Simulation summary

Within r2SCAN, the (013) surface of Ca3Al2Si2 (Immm) (ending in Ca over Al) is found to have a work function of 2.64 eV.
A (110) slab of orthorhombic Bi3 In1 S6 (Cmc2<sub>1</sub>) (S-terminated, with Bi beneath) was studied in r²SCAN+rVV10, where its surface energy equals 0.42 J/m2.
Cu replacing Ga adjacent to B replacing Ga in zinc-blende GaAs (F-43m) was studied in HSE06, where its net spin moment (charge -1) equals 1 μB and its net spin moment (charge -2) equals 0 μB.
Within r2SCAN, a (111) slab of L21 UAu<sub>2</sub>In (In-terminated, with Au beneath and, on the other side, Au-terminated, with U beneath) is found to have a mean surface energy of 1.16 J/m² and a mean tensile surface stress averaged over directions of 1.0 N/m.